Computed values

free pair of neutral niobium and cadmium atoms, lowest-energy state found, zero impact parameter, as a function of c.m. collision energy; scalar-relativistic MP2 (remark: not checked against measurements; less sure, as one determinant describes the pair poorly); minimum internuclear distance at a collision energy of 1 eV 2.240 angstrom
otherwise unpassivated Si(001)-(2×1), reaction SiH2* → SiH* + H* (decomposition of an adsorbed fragment; the group's H moves to a surface Si atom that is two bonds from its site) bridging the two atoms of one dimer (Si and Si), slab model with a 2.36 nm² lateral cell; r2SCAN+rVV10; change in activation barrier due to zero-point energy -0.10 eV
aluminum-substituted tetragonal ZrO2 (P42/nmc) with a cation doping level of 12.5%, a compensating vacancy concentration of 3.12% of O sites and sequential dopant filling of adjacent cation layers parallel to (010) of the ferroelectric phase, no applied stress or strain, modeled with a Zr28Al4O62 cell; hybrid DFT (HSE06) (remark: not checked against measurements); shortest lattice parameter of the pseudocubic cell 5.023 angstrom; length of the middle pseudocubic axis 5.068 angstrom; longest edge of the pseudocubic cell 5.139 angstrom
S at the Σ19 (331)[1-10] symmetric tilt grain boundary in fcc Cu, 0.9 solute atoms per nm²; DFT (r2SCAN) (remark: this method missed its lab check); lowest segregation energy E_seg,min with respect to the most stable solute site in bulk Cu (negative if bound) -0.66 eV
hydroxylated monoclinic ZrO2(-111), with 4.5 bridging OH per nm², F atom (bonded to C; one of 6 alike) of intact adsorbed hexafluoroacetylacetone (enol), coverage 0.75 per nm²; r2SCAN+rVV10 (remark: at best metastable, as a reacted form is lower; a bond of the surface opens); F-C bond distance 1.34 angstrom; height above the topmost non-hydrogen atom of the adsorbate-free surface 2.9 angstrom
amorphous indium gallium zinc oxide with an atomic ratio of In:Ga:Zn = 2:1:2, O atom (bonded to 2 In and 2 Zn; 2.70 Å from the defect) at an O vacancy holding one H (charge +1; as H on metal; the missing O was bonded to 3 In; nearest metals In at 2.1 Å, In at 2.1 Å, In at 2.6 Å, In at 3.3 Å and Zn at 3.5 Å); HSE06 on r2SCAN geometries (remark: such values missed their lab check; a learned potential made the glass); ¹⁷O quadrupole coupling constant (C_Q) -1.93 MHz
the reaction Ti(CH3NCH2)(N(CH3)2)2(Cp)* → Ti(N(CH3)2)2(Cp)* + CH3NCH2* on Si-terminated C54-TiSi2(111); harmonic transition-state theory on rev-vdW-DF2 (remark: this method missed its lab check on barriers); 200 °C forward rate constant, log10(k/s⁻¹) -2.9; 300 °C forward rate constant, log10(k/s⁻¹) -0.1; 400 °C forward rate constant, log10(k/s⁻¹) 1.8; log₁₀(k_−1/s⁻¹), reverse step, per site with θ = 1 for each reacting adsorbate, T = 300 °C -7.8
Cr(CO)6 on a (2×2)-O overlayer at hcp hollows on Ru(0001), θ_O = 1/4 ML, coverage 0.99 per nm², reacted: split into CrC5O5 (on Ru) and CO (on Ru), 1 Cr-C bond opened; rev-vdW-DF2 (remark: not checked against measurements; other products may be lower); reaction energy for chemisorption from the gas, with reaction at the surface (negative = exothermic) -2.95 eV
AlCp adsorbed on Al-terminated RuAl(100); detailed balance with unit sticking on r2SCAN+rVV10//rev-vdW-DF2 (remark: the same calculation in rev-vdW-DF2 missed its lab check on binding energies); desorption rate constant at 200 °C, log10(k/s⁻¹) 5.8; desorption rate constant at 300 °C, log10(k/s⁻¹) 7.4; desorption rate constant at 400 °C, log10(k/s⁻¹) 8.5
gas-phase reaction P(NEtMe)3 + H2O → P(NEtMe)2(OH) + HNEtMe; ωB97M-V//PBE0-D3(BJ) (remark: not checked against measurements); ΔrH(298 K) -18.4 kJ mol⁻¹; Gibbs free energy change of the reaction at 298 K and 1 bar -30 kJ mol⁻¹; Gibbs free energy change of the reaction at 500 K and 1 bar -40 kJ mol⁻¹; Gibbs free energy change of the reaction at 700 K and 1 bar -50 kJ mol⁻¹
surface reaction AlH(CH3)Cl_ads → Al(CH3)Cl_ads + H_ads on IrAl(110), Al/Ir termination; r2SCAN+rVV10//rev-vdW-DF2 (remark: this method puts whole depositions too far uphill; a bond is so stretched that an adsorbate may be little more than its pieces); reaction energy E_rxn, non-interacting separate adsorbates 0.10 eV
CH4 adsorption on OH- and H-covered Ge(100)-2×1, one OH and one H per dimer, all OH on the same side of the row, intact molecule, surface coverage 0.78 nm^-2; r2SCAN+rVV10 (remark: not checked against measurements); energy of adsorption, negative when adsorption is favorable -0.16 eV